First-principles data

At the DFT-r2SCAN level, a Si–C defect pair (Si_Hf–C_O) in ordered Hf₀.₅Zr₀.₅O₂ (Pc) (polar orthorhombic phase, Hf and Zr in alternate (001) planes, charge +4, at a 4-fold site of O, C1 symmetry, local vibrational mode: the 2nd highest of 5, mainly a stretch of O-C) (remark: its lab check passed, but had no case like this) shows an isotope shift of the harmonic wavenumber (¹³C in place of ¹²C at the defect's C) of -36.3 cm-1 and an isotope shift of the harmonic wavenumber (¹⁸O in place of ¹⁶O at an O 1.28 Å from the defect's C) of -23.4 cm-1.

At the DFT-r2SCAN level, Se on Si's site next to interstitial F in diamond cubic Si (Fd-3m) (charge +1, C1 symmetry, local vibrational mode: the only one, mainly a stretch of Si-F) shows an isotope shift of the harmonic wavenumber (³⁰Si in place of ²⁸Si at a Si 1.62 Å from the defect's F) of -10.1 cm-1.

According to DFT-r2SCAN, a F–B defect pair (Fᵢ–B_Si) in 4H-SiC (4H polytype, charge 0, Cs symmetry, local vibrational mode: the 3rd highest of 4, in a phonon gap) (remark: its lab check passed, but had no case like this; the structure may be metastable in r2SCAN) has an isotope shift of the harmonic wavenumber (¹⁰B in place of ¹¹B at the defect's B) of 4.1 cm-1.

At the DFT-r2SCAN level, a H–B defect pair (Hᵢ–B_Ge) in diamond-cubic Ge (Fd3̄m) (at the measured lattice, charge 0, C3v symmetry, local vibrational mode: the 3rd highest of 4) (remark: less sure, as it changed much in a smaller cell) shows an isotope shift of the harmonic wavenumber (D in place of the defect's H) of -7.5 cm-1, a harmonic H/D wavenumber ratio (D in place of the defect's H) of 1.015 and an isotope shift of the harmonic wavenumber (¹⁰B in place of ¹¹B at the defect's B) of 22.4 cm-1.

According to DFT-r2SCAN, a N–As defect pair (N_O–As_Si) in alpha-quartz SiO₂ (charge +1, C1 symmetry, local vibrational mode: the only one, an asymmetric Si-N-As stretch, in a phonon gap) (remark: its lab check passed, but had no case like this) has an isotope shift of the harmonic wavenumber (¹⁵N in place of ¹⁴N at the defect's N) of -24.1 cm-1.

According to DFT-r2SCAN, interstitial O in α-Al₂O₃ (charge 0, C2 symmetry, local vibrational mode: the only one, mainly a stretch of O-O) (remark: its lab check passed, but had no case like this) has an isotope shift of the harmonic wavenumber (¹⁸O in place of ¹⁶O at the defect's O) of -27.3 cm-1 and an isotope shift of the harmonic wavenumber (¹⁸O in place of ¹⁶O at an O 1.46 Å from the defect's O) of -27.4 cm-1.

At the DFT-r2SCAN level, a vacancy–P defect pair (V_Si–P_Si) in beta-Si₃N₄ (P6₃/m) (charge -3, Cs symmetry, local vibrational mode: the highest of 3 found about its light atoms, mainly a stretch of N-P) (remark: further local modes may be missing) shows an isotope shift of the harmonic wavenumber (¹⁵N in place of ¹⁴N at an N 1.50 Å from the defect's P) of -38.1 cm-1.

At the DFT-r2SCAN level, a H–Cd defect pair (Hᵢ–Cd_Ga) in hexagonal GaN (charge 0, Cs symmetry, local vibrational mode: the 4th highest of 4, mostly of atoms other than the defect's H, in a phonon gap) (remark: its lab check passed, but had no case like this) shows an isotope shift of the harmonic wavenumber (D in place of the defect's H) of -10.4 cm-1, a harmonic H/D wavenumber ratio (D in place of the defect's H) of 1.026 and an isotope shift of the harmonic wavenumber (¹⁵N in place of ¹⁴N at an N 1.02 Å from the defect's H) of -10.9 cm-1.

At the DFT-r2SCAN level, N on O's site next to interstitial H in HfSiO4 (I41/amd) (charge 0, C1 symmetry, local vibrational mode: the 2nd highest of 3, a bend or wag of H across its bond to N) (remark: may lie within the host's longitudinal optical band) shows an isotope shift of the harmonic wavenumber (¹⁵N in place of ¹⁴N at the defect's N) of -4.9 cm-1 and an isotope shift of the harmonic wavenumber (³⁰Si in place of ²⁸Si at a Si 1.70 Å from the defect's N) of -1.0 cm-1.

According to DFT-r2SCAN, a H–Al defect pair (Hᵢ–Al_Hf) in monoclinic HfO₂ (charge -2, C1 symmetry, local vibrational mode: the highest of 3) has an isotope shift of the harmonic wavenumber (D in place of the defect's H) of -394.3 cm-1 and a harmonic H/D wavenumber ratio (D in place of the defect's H) of 1.389.

At the DFT-r2SCAN level, a C–Al defect pair (C_O–Al_Zr) in baddeleyite (ZrO₂) (charge +3, at a 3-fold site of O, C1 symmetry, local vibrational mode: the 2nd highest of 3, mainly a stretch of O-C) (remark: its lab check passed, but had no case like this) shows an isotope shift of the harmonic wavenumber (¹³C in place of ¹²C at the defect's C) of -33.5 cm-1 and an isotope shift of the harmonic wavenumber (¹⁸O in place of ¹⁶O at an O 1.31 Å from the defect's C) of -21.2 cm-1.

At the DFT-r2SCAN level, a H–F defect pair (Hᵢ–F_O) in beta-Ga₂O₃ (C2/m) (charge 0, at a 3-fold site of O, C1 symmetry, local vibrational mode: the 2nd highest of 3, mainly a stretch of Ga-H) shows an isotope shift of the harmonic wavenumber (D in place of the defect's H) of -359.8 cm-1 and a harmonic H/D wavenumber ratio (D in place of the defect's H) of 1.367.

At the DFT-r2SCAN level, a vacancy–N defect pair (V_In–N_O) in InGaZnO₄ (P2/m) (Ga and Zn ordered in rows, charge +4, C1 symmetry, local vibrational mode: the 2nd highest of 5) (remark: its lab check passed, but had no case like this; the structure may be metastable in r2SCAN) shows an isotope shift of the harmonic wavenumber (¹⁵N in place of ¹⁴N at the defect's N) of -24.3 cm-1.

According to DFT-r2SCAN, a N–Ge defect pair (N_O–Ge_La) in hexagonal La₂O₃ (charge +2, at a 4-fold site of O, C1 symmetry, local vibrational mode: the 2nd highest of 3 found about its light atoms) (remark: its lab check passed, but had no case like this; further local modes may be missing) has an isotope shift of the harmonic wavenumber (¹⁵N in place of ¹⁴N at the defect's N) of -2.5 cm-1.

At the DFT-r2SCAN level, a vacancy of In next to interstitial H in zinc-blende InP (F-43m) (charge -2, C3v symmetry, local vibrational mode: the 3rd highest of 3, mostly of atoms other than the defect's H, in a phonon gap) (remark: its lab check passed, but had no case like this) shows an isotope shift of the harmonic wavenumber (D in place of the defect's H) of -2.2 cm-1 and a harmonic H/D wavenumber ratio (D in place of the defect's H) of 1.010.